DFT results

* InGa [P21/m]: r2SCAN volume 22 Å³/atom
* La$_4$SbPTe$_2$ [#10]: r2SCAN+rVV10 field gradient Vzz (Sb) 1.50 ×10²¹ V/m², field gradient's asymmetry (Sb) 0.12, quadrupole coupling size (Sb) 19.7 MHz, highest NQR line (Sb) 5.91 MHz, field gradient Vzz (P) 0.38 ×10²¹ V/m², field gradient's asymmetry (P) 0.52
* GaCu$_{15}$ [#123]: r2SCAN plasma frequency 7.83 eV, rms Fermi velocity 9.73 ×10⁵ m/s, resistivity times mean free path 8.08 ×10⁻¹⁶ Ω m², lowest plasma frequency 7.79 eV, highest plasma frequency 7.85 eV, resistivity times mean free path along best axis 7.91 ×10⁻¹⁶ Ω m²
* RhYP [#109]: r2SCAN states at the Fermi level per eV per atom of its element (Y 4d) 0.46, states at the Fermi level per eV per atom of its element (Rh 4d) 0.43, states at the Fermi level per eV per atom of its element (P 3p) 0.30
* InAu$_{10}$Sr [#47]: r2SCAN absorption of a small sphere in water (400 to 700 nm) 24 μm²/μm³, absorption of a small sphere in water (700 to 1350 nm) 4.8 μm²/μm³
* Al$_2$InMg$_5$ [#140]: r2SCAN interband ε2 (3 eV) 6.7, interband ε2 (5 eV) 1.4
* Al$_4$ZnO$_7$ [#15]: r2SCAN mean Bader basin volume (Zn) 10.1 Å³, mean Bader basin volume (Al) 3.5 Å³, mean Bader basin volume (O) 16.0 Å³
* SnZrCo$_2$ [#194]: r2SCAN net magnetic moment 0.0 μB/atom; vs experiment: SnZrCo2 (L2_1, Fm-3m): saturation moment per atom = 0.378 μB
* PbSn5Cl12 [C2/m]: r2SCAN+rVV10 electrons per atom (filled shells, Pb 6s) 2.0, band centre from the valence band top (filled shells, Pb 6s) -6.60 eV, electrons per atom (filled shells, Pb 6p) 1.2, electrons per atom (filled shells, Sn 5s) 2.0, band centre from the valence band top (filled shells, Sn 5s) -4.61 eV, electrons per atom (filled shells, Sn 5p) 1.3
* MnZn$_2$PN$_4$ [#121]: r2SCAN volume 11 Å³/atom
* Al$_2$ZnSe$_4$ [#111]: r2SCAN quadrupole coupling size (Al) 0.740 MHz, highest NQR line (Al) 0.219 MHz, field gradient Vzz (Se) -16.9 ×10²¹ V/m², field gradient's asymmetry (Se) 0.29
* Sr3HfTi2O9 [P-3m1]: GW (G0W0@r2SCAN) calculated least direct gap 4.41 eV, quasiparticle weight at valence top 0.75, quasiparticle weight at conduction bottom 0.76, calculated band gap with spin-orbit coupling 4.19 eV, calculated least direct gap with spin-orbit coupling 4.39 eV
* MnLiK$_2$Cl$_6$ [#164]: r2SCAN+U+rVV10 states at the Fermi level 0.24 per eV per atom
* CrCl$_3$ [#12]: HSE06 sizes of the largest moments within atomic spheres (Cr) 2.77 μB; vs experiment: CrCl3 (vacancy-ordered CdCl2 type): ordered moment = 3 μB (for Cr)
* URb$_2$SCl$_5$ [#107]: r2SCAN+U shifted to the HSE06 gap refractive index at 589 nm (across c) 1.81, refractive index at 589 nm (along c) 2.01
* CaCuSi2 [P21/m]: r2SCAN shear modulus 58.5 GPa, Young's modulus 143 GPa, Poisson ratio 0.22, density 3.76 g/cm³, hydrostatic bulk modulus 82.8 GPa, universal anisotropy index 0.38
* K2Cd3Te4 [Pnma]: r2SCAN+rVV10 formation energy -0.8 eV/atom
* Nb$_2$TaB$_6$ [#191]: r2SCAN resistivity times mean free path along worst axis 6.52 ×10⁻¹⁶ Ω m²
* CdHgS$_2$ [#156]: r2SCAN+rVV10 electron mass (in the ab plane) 0.082 m_e, electron mass (along c) 0.093 m_e
* NbCa$_2$O$_3$N [#36]: r2SCAN calculated least direct gap 3.61 eV
* C$_{12}$H$_9$ClN$_2$O$_2$Ru [#2]: r2SCAN+rVV10 electron mass (at 10° from [110]) 3.0 m_e, electron mass (at 4° from [1−10]) 6.6 m_e
* AlNiMg$_{30}$O$_{32}$ [#123]: r2SCAN+U quadrupole coupling size (Al) 14.6 MHz, highest NQR line (Al) 4.39 MHz
* C$_{11}$H$_{16}$N$_2$O$_3$ [#2]: r2SCAN + SOC valence spin splitting 0.00 meV, valence spin splitting coefficient α 0.00 eV Å, conduction spin splitting 0.00 meV, conduction spin splitting coefficient α 0.00 eV Å
* Mn(H$_2$PO$_4$)$_2$·2H$_2$O [#14]: r2SCAN+U+rVV10 mean electron effective mass 0.50 m_e
* TlGeVI$_6$ [#149]: r2SCAN+U+rVV10 hole mass (in the ab plane) 3.5 m_e, hole mass (along c) 4.0 m_e
* Al$_2$GaZn$_8$ [#12]: r2SCAN reflectance (450 nm) 80 %, reflectance (550 nm) 76 %, reflectance (633 nm) 88 %, reflectance (650 nm) 90 %
* Ir$_2$RuLa$_6$Cl$_3$ [#12]: r2SCAN+rVV10 mean Bader charge (La) 1.41 e, mean Bader charge (Ru) -1.84 e, mean Bader charge (Ir) -1.98 e, mean Bader charge (Cl) -0.88 e
* Al$_8$Ru [#139]: r2SCAN absorption of a small sphere in water (400 to 700 nm) 9.6 μm²/μm³, absorption of a small sphere in water (700 to 1350 nm) 2.6 μm²/μm³
* Bi$_2$PbBaK$_2$ [#26]: r2SCAN+rVV10 shifted to the HSE06 gap refractive index at long wavelengths 3.75, electronic permittivity 14.1, refractive index at 589 nm 3.61, birefringence at long wavelengths 0.370, birefringence at 589 nm 0.126, onset of direct absorption at 1 per μm 0.68 eV
* TaSrON$_2$ [#12]: r2SCAN electrons per atom (filled shells, Ta 5d) 2.8, band centre from the valence band top (filled shells, Ta 5d) -4.07 eV, electrons per atom (filled shells, O 2p) 5.0, band centre from the valence band top (filled shells, O 2p) -3.80 eV, electrons per atom (filled shells, N 2p) 4.1, band centre from the valence band top (filled shells, N 2p) -3.50 eV
* CsKPuBr6 [P-31c]: r2SCAN+rVV10 electron density of states mass 15 m_e, effective density of conduction states at 300 K 1.4e+21 per cm³, distance to the next conduction band of its spin 0.00 eV, distance to the conduction bottom of the other spin 1.12 eV, hole mass 6.5 m_e, hole density of states mass 4.3 m_e
* Sr$_2$P$_3$ [#14]: r2SCAN+rVV10 shifted to the HSE06 gap refractive index at 589 nm (along a) 3.46, refractive index at 589 nm (along b) 3.88, refractive index at 589 nm (along c) 4.16